Simulation summary

compound  case  method  remark  calculated change in the band gap on doping (between the host-like band edges) [eV]
Zr_Sn-doped Zn2SnO4 (P4122) at 12.5% site fraction, 1.5×10²¹ Zr/cm³  periodic array of neutral dopants, at the undoped r2SCAN lattice, no spin-orbit coupling  HSE06 on r2SCAN geometries  this method missed its lab check  0.176
P6₃mc phase of InN with 2.78% of its indium atoms replaced by germanium (8.9×10²⁰ cm⁻³)  periodic array of neutral dopants, at the undoped r2SCAN lattice, no spin-orbit coupling  HSE06 on r2SCAN geometries  this method missed its lab check  -0.110
2H-MoTe2 (P63/mmc) with Br on 1% of the Te sites (2.6×10²⁰ cm⁻³)  bulk layered crystal, periodic array of neutral dopants, at the undoped r2SCAN+rVV10 lattice, site symmetry m, no spin-orbit coupling  TASK on r2SCAN+rVV10 geometries  not checked against measurements; another form is close in energy, and other methods may prefer it; other states lie between the host-like edges  0.002
AlSb (F-43m) with C on 1.56% of the Al sites (2.7×10²⁰ cm⁻³)  periodic array of neutral dopants, at the undoped r2SCAN+rVV10 lattice, no spin-orbit coupling  r²SCAN  not checked against measurements  -0.011
Sb-doped GaAs (F-43m, 6.9×10²⁰ cm⁻³, 3.12% of As sites substituted)  periodic array of neutral dopants, at the undoped r2SCAN lattice, no spin-orbit coupling  HSE06 on r2SCAN geometries  this method missed its lab check  -0.010
AlAs (F-43m) with C on 6.25% of the As sites (1.4×10²¹ cm⁻³)  periodic array of neutral dopants, at the undoped r2SCAN lattice, no spin-orbit coupling  LAK on r2SCAN geometries  the same calculation in HSE06 missed its lab check  -0.084
Ca-doped InSb (F-43m, 4.5×10²⁰ cm⁻³, 3.12% of In sites substituted)  periodic array of neutral dopants, at the undoped r2SCAN+rVV10 lattice, no spin-orbit coupling  HSE06 on r2SCAN geometries  this method missed its lab check  0.070
cubic SrTiO3 (Pm-3m) doped with Sb on 3.7% of the Ti sites (6.2×10²⁰ cm⁻³)  periodic array of neutral dopants, at the undoped r2SCAN lattice, no spin-orbit coupling  r²SCAN  the same calculation in HSE06 missed its lab check; forms that distort the whole host were lower  0.109
InAlP2 (P-4m2) with S on 6.25% of the P sites (1.4×10²¹ cm⁻³)  ordered alloy, periodic array of neutral dopants, at the undoped r2SCAN lattice, no spin-orbit coupling  LAK on r2SCAN geometries  the same calculation in HSE06 missed its lab check  0.034
anatase TiO2 (I41/amd) containing 9.1×10²⁰ cm⁻³ substitutional Ta on Ti sites (3.12% site fraction)  periodic array of neutral dopants, at the undoped r2SCAN lattice, no spin-orbit coupling  TASK on r2SCAN geometries  the same calculation in HSE06 missed its lab check  0.085
V-doped SiGe (F-43m, 7.3×10²⁰ cm⁻³, 3.12% of Si sites substituted)  ordered alloy, periodic array of neutral dopants, at the undoped r2SCAN lattice, no spin-orbit coupling  LAK on r2SCAN geometries  the same calculation in HSE06 missed its lab check  0.083
GaAlAs2 (P-4m2) with Mg on 6.25% of the Ga sites (6.8×10²⁰ cm⁻³)  ordered alloy, periodic array of neutral dopants, at the undoped r2SCAN lattice, no spin-orbit coupling  LAK on r2SCAN geometries  the same calculation in HSE06 missed its lab check  0.004
heavily doped β-Ga2O3 (C2/m) in which La occupies 1.67% of the Ga positions (N_La = 6.3×10²⁰ cm⁻³)  periodic array of neutral dopants, site beside 6 O, at the undoped r2SCAN lattice, no spin-orbit coupling  LAK on r2SCAN geometries  the same calculation in HSE06 missed its lab check; other states lie between the host-like edges  0.072
anatase TiO2 (I41/amd) containing 4.6×10²⁰ cm⁻³ substitutional Ce on Ti sites (1.56% site fraction)  periodic array of neutral dopants, at the undoped r2SCAN lattice, no spin-orbit coupling  LAK on r2SCAN geometries  the same calculation in HSE06 missed its lab check  0.024
GaP (F-43m) with Te on 6.25% of the P sites (1.5×10²¹ cm⁻³)  periodic array of neutral dopants, at the undoped r2SCAN lattice, no spin-orbit coupling  LAK on r2SCAN geometries  the same calculation in HSE06 missed its lab check  -0.097